DFT results

## Ge2Sc2SeTe4 (Cm), Zn substituting for Sc (next to 2 Se and 4 Te), 1 in 8
PBEsol results
substitution energy: 2.9 eV

## Sb3AsTa4O16 (P2)
MACE-MPA-0 (machine-learned potential) results
remark: doubtful: the cell and its end members may not have kept one structure
ΔH<sub>mix</sub> relative to AsTaO<sub>4</sub> (Pnna) and SbTaO<sub>4</sub> (Pnna): -0.135 meV atom⁻¹

## ordered Ga<sub>0.8</sub>Al<sub>0.2</sub>P (Imm2, #44), (100) surface plane, 3.9 Å thick film
SevenNet-l3i5 (machine-learned potential) results
surface formation energy: 0.6 J m⁻²

## ZrSiC2 (Pmc21), (010) surface, 18.7 Å film
PBEsol results
remark: doubtful: the average over energy may be far from the value at the Fermi level itself, and can even change the other way
density of states N(E) averaged over approximately E<sub>F</sub> ± 0.2 eV: 0.047 states/eV per atom

## MoP4 (C2/c), (001) surface, 5.4 Å film
PBEsol results
avg. NN distance r<sub>NN</sub>: 2.225 Å
slab thickness d between the centres of the outermost atoms: 3.801 Å
minimum interatomic distance: 2.185 Å

## ordered InGa<sub>0.5</sub>Al<sub>0.5</sub>O<sub>3</sub> (P-6m2, #187), neutral vacant O site (Va<sub>O</sub>) (next to 1 Al), pure-element reservoirs, 30-atom supercell
PBEsol results
defect formation energy: 4.7 eV

## ZnAl<sub>2</sub> (P-3m1, #164), biaxially strained by -3% in the (0001) plane ({111} in cubic notation)
LAK results
remark: doubtful
density of states N(E) averaged over approximately E<sub>F</sub> ± 0.4 eV: 0.302 states/eV per atom

## MnP-type IrSi (Pnma), As substituting for Si, 1 in 16
PET-OMat-S (machine-learned potential) results
substitution energy: 1.0 eV

## HfIr<sub>3</sub> (Pm-3m, #221), Sc substitutional on Hf (Sc<sub>Hf</sub>), substitution level 1/8
PBEsol results
density of states N(E) averaged over approximately E<sub>F</sub> ± 0.4 eV: 0.764 states/eV per atom

## ordered GaAs<sub>0.8</sub>Sb<sub>0.2</sub> (Cm, #8), neutral Sb on the As site (Sb<sub>As</sub>) (site 2 of 4), pure-element reservoirs, 30-atom supercell
PET-OMat-S+D3(BJ) (machine-learned potential) results
defect formation energy: 0.5 eV

## Al<sub>5</sub>GaN<sub>4</sub>AsP (P3, #143)
r2SCAN results
volume per atom: 14 Å³/atom

## wurtzite aluminum arsenide (P6<sub>3</sub>mc, #186), (11-20) surface plane, 10.0 Å thick film
PBE+SOC results
valence band maximum below the vacuum level: 5.4 eV
experiment: AlAs (F-43m): ionisation energy 6 eV

## ordered Sn<sub>0.5</sub>Si<sub>0.5</sub>C (R3m, #160), Al substitutional on Si (Al<sub>Si</sub>), substitution level 1/7
PET-MAD-S 1.6 (machine-learned potential) results
substitution energy: 0.4 eV

## cinnabar HgTe (P3121)
PBE results
ΔH<sub>f</sub>: -0.1 eV per atom
experiment: HgTe (F-43m): formation enthalpy -7.6 kcal/mol (298 K)

## Ga2AlP3 (Imm2)
LDA results
remark: doubtful: it includes the strain energy of another functional's geometry
ΔH<sub>f</sub>: -0.5 eV per atom

## W3Te5S (Cm)
LDA results
remark: doubtful: it includes the strain energy of another functional's geometry
ΔH<sub>mix</sub> relative to WS<sub>2</sub> (R3m) and WTe<sub>2</sub> (R3m): 19.48 meV atom⁻¹

## gold monoselenide (C2/m, #12), (010) surface plane, 3.7 Å thick film
PBEsol results
avg. NN distance r<sub>NN</sub>: 2.424 Å
slab thickness d between the centres of the outermost atoms: 3.026 Å
minimum interatomic distance: 2.413 Å

## HfSi<sub>3</sub>O<sub>8</sub> (C2, #5)
PBEsol results
remark: doubtful
volume per atom: 18 Å³/atom

## GeSb2Se2Te2 (R3m), sheet, 1 layer
HSE06 results
remark: doubtful: the step to a band edge, which was taken from another method's bands, may not hold here
calculated minimum direct energy gap: 0.446 eV

## GeSb2SeTe3 (R3m), sheet, 1 layer
r2SCAN results
calculated minimum direct energy gap: 0.492 eV

## Co3Pt2Ni3 (Pmmm)
EAM (force field) results
Voigt–Reuss–Hill shear modulus: 60.69 GPa
Hill-averaged Young's modulus: 165.4 GPa
ν (Hill average): 0.362

## PtPdSi (I-4m2, #119), (100) surface plane, 8.1 Å thick film
PBE results
surface formation energy: 1.3 J m⁻²

## ordered NaCl<sub>0.6</sub>I<sub>0.4</sub> (C2/m, #12), (100) surface plane, 12.3 Å thick film
PW91 results
CBM depth below vacuum: 2.8 eV

## MgCdZn2O4 (P3m1), N substituting for O (next to 4 Zn), 1 in 16
HSE06 results
calculated widest band gap in the vicinity of the Fermi level: 1.071 eV
calculated highest occupied to lowest unoccupied eigenvalue gap: 0.000 eV
M<sub>tot</sub> per cell: 1 μB
largest single-site spin moment (m<sub>max</sub>): 0.461 μB